r2SCAN+rVV10 predicts that a Ti2Se(100)/RhSi(110) stack has a work of separation of 3.17 J/m², a shortest distance across of 2.41 Å and a contact potential of -1.24 eV.
HSE06 + SOC gives Al0.375Ga0.625Sb/MgS0.1875Se0.3125Te0.5 on Al0.375Ga0.625Sb(110) a hole barrier from the first layer into the second of 1.775 eV, a theoretical first layer's gap of 1.048 eV and a theoretical second layer's gap of 2.884 eV.
r2SCAN with HSE06 band edges gives Sr deposited on c-BN(110) (remark: this method failed its lab check) an electron barrier of 1.60 eV and a hole barrier of 4.18 eV.
r2SCAN with HSE06 band edges gives Ca3Cr on amorphous SiO2 (remark: a learned potential made the glass; doubtful) a hole barrier of 6.117 eV.